Task: estimate the r²SCAN result for V2MnIr (F-43m).
Answer: DOS at EF 0.095 per eV per atom